Crystal & Space group & observed & Functional & Remark & Enthalpy of formation [eV per atom] \\
\hline
rhombohedral CaRu2ZrO6 & R32 & - & GGA-PBE & - & -1.9 \\
HfSiO4 & P2 & HfSiO4 (hafnon (zircon structure), I41/amd): formation enthalpy = -2050.6 kJ/mol (298 K, drop solution calorimetry) & GGA-PBE & doubtful & -3.1 \\
orthorhombic ZrTiGe2 & Pmmn & - & GGA-PBEsol & - & -0.6 \\
TiV & P-6m2 & - & GGA-PBE & - & 0.2 \\
orthorhombic ZnNiCd2F8 & Immm & - & GGA-PBE & doubtful: it includes the strain energy of another functional's geometry & -2.0 \\
hexagonal SnGe & P63mc & - & AM05 & - & 0.0 \\
rhombohedral PbCd3Se2Te2 & R3m & - & GGA-PBE & - & -0.4 \\
beta-tridymite silicon dioxide & - & SiO2 (tridymite): formation enthalpy = -217.1 kcal/mol & MACE-MPA-0 (machine-learned potential) & - & -3.0 \\
In2GaN2Sb & P3m1 & - & GGA-PBE & - & 0.1 \\
orthorhombic Pd3Nb2S8 & Pbam & - & r2SCAN+rVV10 & doubtful: it includes the strain energy of another functional's geometry & -0.9 \\
hexagonal AgIn4 & P-6m2 & - & LDA & - & 0.0 \\
hexagonal Ti12In2GaSn & P-6m2 & - & MACE-MPA-0 (machine-learned potential) & - & -0.2 \\
CaCu5-type LaCu5 & P6/mmm & formation enthalpy = -75.7 kJ/mol (298 K) & PET-OMat-S (machine-learned potential) & - & -0.2 \\
spinel cadmium gallium oxide & Fd-3m & formation enthalpy = -324.1 kcal/mol (298 K) & GGA-PBEsol & - & -1.7 \\
ThRu2Ge2 & I4/mmm & - & r2SCAN+rVV10 & - & -0.8 \\
tetragonal CrMoO6 & P4/mbm & - & GGA-PBEsol & - & -1.6 \\
cubic Sc3GaN4 & Pm-3m & - & PET-OMAD-S (machine-learned potential) & - & -1.6 \\
wurtzite indium(III) phosphide & P63mc & InP (F-43m): formation enthalpy = -88.7 kJ/mol (298 K) & r²SCAN & doubtful: it includes the strain energy of another functional's geometry & -0.4 \\
hexagonal SrAlSi & P-6m2 & - & PET-OMat-S (machine-learned potential) & - & -0.4 \\
Ca2TlTaO6 & P4/mmm & - & SevenNet-0 (machine-learned potential) & - & -2.2 \\
tetragonal SrCaNb2O6 & P4/mmm & - & LDA & - & -3.2 \\
rhombohedral DyCo12B6 & R-3m & - & GGA-PBE & - & -0.4 \\
tetragonal MnPtNi6 & P4/mmm & - & GGA-PBEsol & - & -0.1 \\
Ge4SSe2Te & Pm & - & GGA-PBEsol & doubtful: it includes the strain energy of another functional's geometry & -0.2 \\